We ran LAK + defect scattering theory on a N interstitial next to a Si vacancy (N_i–V_Si) in lanthanum disilicide (I41/amd) (in a hole beside the vacant site) (remark: not checked against measurements) and found that its residual resistivity in the dilute limit (averaged over directions) is 31.4 μΩ cm per at.%.

When the gas-phase channel SeCl(NiPr2)⁺ → SeCl + NiPr2⁺ (rearranged structure) is calculated with ωB97M-V//ωB97X-D3(BJ) (remark: not checked against measurements; the ion is at best metastable), the dissociation energy at 0 K is -0.95 eV.

When a Ga atom (bonded to 5 O; 3.16 Å from the defect) at an O vacancy (charge 0; the missing O was bonded to 1 In and 2 Ga; nearest metals Ga at 1.6 Å, In at 1.7 Å, Ga at 2.8 Å, Ga at 3.2 Å and Ga at 3.6 Å) in amorphous In-Ga-Zn oxide (In:Ga:Zn = 2:3:1) is calculated with r²SCAN (remark: such values missed their lab check; a learned potential made the glass; includes a lasting rearrangement of the glass), the quadrupole coupling C_Q of ⁷¹Ga is 14.8 MHz and the field-gradient asymmetry η is 0.59.

When fcc Cu Σ11 (113)[1-10] symmetric tilt grain boundary containing Hf solute (one solute atom per 0.85 nm²) is calculated with GGA-PBEsol (remark: the same calculation in r2SCAN missed its lab check), the segregation energy from a substitutional site in bulk Cu (negative if bound) (most stable site) is -0.40 eV.